{"compound": "orthorhombic CaAg(010) on a rhombohedral AlF3(0001) substrate", "method": "r2SCAN+rVV10", "minimum distance across the interface d_min [Å]": 2.17, "interfacial dipole [eV]": -3.70}
{"compound": "cubic LuPd(110) on a cubic AlP(110) substrate", "method": "r2SCAN+rVV10", "minimum distance across the interface d_min [Å]": 2.56, "interfacial dipole [eV]": -1.05}
{"compound": "cubic VH2(111) on a tetragonal ZnSiAs2(110) substrate", "method": "r2SCAN+rVV10", "minimum distance across the interface d_min [Å]": 1.88, "interfacial dipole [eV]": -0.215}
{"compound": "cubic NdSe(100) on a 6H SiC(10-10) substrate", "method": "r2SCAN+rVV10", "minimum distance across the interface d_min [Å]": 2.47, "interfacial dipole [eV]": -2.80}
{"compound": "P-3m1 BaMg2Bi2(0001) on P3221 SiO2(01-11)", "method": "r2SCAN+rVV10", "minimum distance across the interface d_min [Å]": 1.85}
{"compound": "cubic K(110) on a tetragonal PbTiO3(100) substrate", "method": "r2SCAN+rVV10", "minimum distance across the interface d_min [Å]": 2.62, "interfacial dipole [eV]": -1.20}
{"compound": "tetragonal AgGaS2(110) on a SiO2(101) (P4_12_12) substrate", "method": "r2SCAN+rVV10", "minimum distance across the interface d_min [Å]": 1.81, "interfacial dipole [eV]": -1.95}
{"compound": "tetragonal Hf3Ge(100) on a monoclinic AlGa3N4(010) [wurtzite (11-20)] substrate", "method": "r2SCAN+rVV10", "minimum distance across the interface d_min [Å]": 2.00, "interfacial dipole [eV]": -0.803}
{"compound": "Fm-3m NdTe(100) on Pca21 ZrO2(100)", "method": "r2SCAN+rVV10", "minimum distance across the interface d_min [Å]": 2.20, "interfacial dipole [eV]": -0.893}
{"compound": "Cmcm ScSi(001) on F-43m CdSe(110)", "method": "r2SCAN+rVV10", "minimum distance across the interface d_min [Å]": 2.38, "interfacial dipole [eV]": -0.833}
{"compound": "tetragonal MoO2(100) on a rhombohedral CdCN2(01-12) substrate, fit 2", "method": "r2SCAN+rVV10", "minimum distance across the interface d_min [Å]": 2.09, "interfacial dipole [eV]": 1.29}
{"compound": "cubic PrMg(100) on an orthorhombic Cu3PSe4(010) substrate", "method": "r2SCAN+rVV10", "minimum distance across the interface d_min [Å]": 2.63, "interfacial dipole [eV]": -2.12}
{"compound": "hexagonal ThNi2(10-10) on a cubic CsPbF3(110) substrate, fit 2", "method": "r2SCAN+rVV10", "minimum distance across the interface d_min [Å]": 2.18, "interfacial dipole [eV]": -0.912}
{"compound": "hexagonal Hf(10-11) on a tetragonal AlGaAs2(100) [zincblende (110)] substrate", "method": "r2SCAN+rVV10", "minimum distance across the interface d_min [Å]": 2.65, "interfacial dipole [eV]": -0.367}
{"compound": "cubic LaSn3(100) on a hexagonal AlN(10-10) substrate", "method": "r2SCAN+rVV10", "minimum distance across the interface d_min [Å]": 2.43, "interfacial dipole [eV]": -0.568}
{"compound": "tetragonal Fe2B(001) on a cubic MgSc2S4(100) substrate", "method": "r2SCAN+rVV10", "minimum distance across the interface d_min [Å]": 2.36, "interfacial dipole [eV]": -0.587}
{"compound": "orthorhombic ZrTe5(021) on a cubic BAs(110) substrate", "method": "r2SCAN+rVV10", "minimum distance across the interface d_min [Å]": 2.24, "interfacial dipole [eV]": -0.0561}
{"compound": "tetragonal V3B2(100) on an orthorhombic CaSc2O4(100) substrate", "method": "r2SCAN+rVV10", "minimum distance across the interface d_min [Å]": 1.88, "interfacial dipole [eV]": 1.94}
{"compound": "cubic Cu3Au(100) on a rhombohedral NaHF2(01-12) substrate", "method": "r2SCAN+rVV10", "minimum distance across the interface d_min [Å]": 2.32, "interfacial dipole [eV]": 1.11}
{"compound": "Cmcm ZrSi2(010) on P-31m InSiTe3(0001)", "method": "r2SCAN+rVV10", "minimum distance across the interface d_min [Å]": 2.74, "interfacial dipole [eV]": -0.102}
{"compound": "hexagonal Re(10-11) on an orthorhombic InGaN2(010) [wurtzite (10-10)] substrate", "method": "r2SCAN+rVV10", "minimum distance across the interface d_min [Å]": 2.05, "interfacial dipole [eV]": 1.13}
{"compound": "I-42d MgGeAs2(001) on P-4m2 InGaAs2(001) [zincblende (100)]", "method": "r2SCAN+rVV10", "minimum distance across the interface d_min [Å]": 2.44}
{"compound": "orthorhombic Nb3B4(001) on a cubic GaP(110) substrate", "method": "r2SCAN+rVV10", "minimum distance across the interface d_min [Å]": 2.43, "interfacial dipole [eV]": -1.09}
{"compound": "cubic Nb3Au(111) on a rhombohedral NiBr2(0001) substrate", "method": "r2SCAN+rVV10", "minimum distance across the interface d_min [Å]": 2.70, "interfacial dipole [eV]": -0.959}
{"compound": "orthorhombic FeAs2(010) on a cubic Si(111) substrate, fit 4", "method": "r2SCAN+rVV10", "minimum distance across the interface d_min [Å]": 2.38}
{"compound": "hexagonal NbB2(11-20) on an orthorhombic Ca2GeO4(100) substrate", "method": "r2SCAN+rVV10", "minimum distance across the interface d_min [Å]": 2.29, "interfacial dipole [eV]": 3.30}
{"compound": "orthorhombic Cu2GeTe3(010) on an InSe(0001) (P-6m2) substrate, fit 2", "method": "r2SCAN+rVV10", "minimum distance across the interface d_min [Å]": 3.50, "interfacial dipole [eV]": -0.0478}
{"compound": "trigonal GeO2(01-11) on a cubic C(110) substrate, fit 2", "method": "r2SCAN+rVV10", "minimum distance across the interface d_min [Å]": 1.41}
{"compound": "cubic PrCd(110) on a cubic SiC2N4(110) substrate, fit 2", "method": "r2SCAN+rVV10", "minimum distance across the interface d_min [Å]": 2.44, "interfacial dipole [eV]": -0.528}
{"compound": "hexagonal MoP(10-10) on a tetragonal CoF2(110) substrate", "method": "r2SCAN+rVV10", "minimum distance across the interface d_min [Å]": 1.89, "interfacial dipole [eV]": -0.0934}
{"compound": "cubic RhSi(111) on a tetragonal HfSiO4(100) substrate", "method": "r2SCAN+rVV10", "minimum distance across the interface d_min [Å]": 1.69, "interfacial dipole [eV]": 0.00982}
{"compound": "cubic Fe3Si(110) on a cubic LaAlO3(110) substrate", "method": "r2SCAN+rVV10", "minimum distance across the interface d_min [Å]": 2.11, "interfacial dipole [eV]": 1.46}